Simulation summary

cubic GaMg3C (space group Pm-3m, No. 221)
functional: GGA-PBEsol
remark: without LO-TO splitting
ω_max(Γ): 563 cm-1

rhombohedral La2AsTe (space group R-3m, No. 166)
functional: SG4
remark: without LO-TO splitting
ω_max(Γ): 177 cm-1

Heusler InCu2Sc (space group Fm-3m, No. 225), +2% biaxial strain in the (001) plane
functional: HSE06 hybrid DFT
remark: without LO-TO splitting
ω_max(Γ): 236 cm-1

AgCuAl2Se4 (space group I-42m)
functional: r2SCAN meta-GGA
remark: without LO-TO splitting
ω_max(Γ): 385 cm-1

Ti3W5 (space group Im-3m)
functional: EAM (force field)
remark: without LO-TO splitting
ω_max(Γ): 294 cm-1

BeCd2ZnTe4 (space group R3m)
functional: GGA-PBEsol
remark: without LO-TO splitting
ω_max(Γ): 462 cm-1

tetragonal ReCs3O4 (space group I-42m, No. 121)
functional: r2SCAN meta-GGA
remark: without LO-TO splitting
ω_max(Γ): 852 cm-1

cubic CdCu4Sc (space group F-43m, No. 216), -1.2% biaxial strain in the (110) plane
functional: PET-MAD-S 1.6 (machine-learned potential)
remark: without LO-TO splitting
ω_max(Γ): 320 cm-1